Calculated properties

1. Nb3PtTa2 in Cmmm: HSE06 Debye temperature from elastic constants 286.4 K
2. CsLaS2 in R-3m, +0.8% isotropic strain within the (11-20) plane: HSE06@PBE calculated lowest direct band-gap energy E_dir 3.611 eV
3. ordered Hf0.25Ti0.75Se2 in C2/m, 1 GPa: vdW-DF2 average DOS within approximately ±0.4 eV of the Fermi level 0.292 states/eV per atom
4. Hg3MgSTe3 in Pmm2: HSE06 calculated bandgap 0.49 eV
5. Se4TaTe2W2 in P3m1: mBEEF average DOS within approximately ±0.2 eV of the Fermi level 0.520 states/eV per atom
6. LiMgFeO3 in Imm2, +0.75% uniaxial strain along [001]: PBEsol (remark: doubtful: it relaxed to a cell whose proportions differ from the given one's by over 8%) electron band mass 2.76 m_e
7. F4O5Pb3Ti2 in I4/mmm, 8 GPa: r2SCAN ΔV/V0 -5.563 %
8. CH6N3O4Re in P-1: r2SCAN+rVV10 strong-absorption onset (α = 10 μm⁻¹) 4.604 eV, optical reflectivity at a wavelength of 589 nm 10.08 %, index of refraction at 589 nm 1.930, optical extinction coefficient at a wavelength of 589 nm 0.000, index of refraction at 193 nm 2.106, optical extinction coefficient at a wavelength of 193 nm 0.551